Computed values

ScHfSb in No. 129, Mg on the Sc site (Mg_Sc), 1 in 8 / r2SCAN meta-GGA / density of states within about 0.4 eV of the Fermi energy: 0.677 states/eV per atom
keatite (SiO2) in P43212, Fe substituting for Si (site 1 of 2), 1 in 12 / r2SCAN meta-GGA / theoretical width of the largest electronic gap close to EF: 2.506 eV; vs experiment: undoped SiO2 (amorphous): band gap = 8.8 eV (photoconductivity threshold taken as the gap)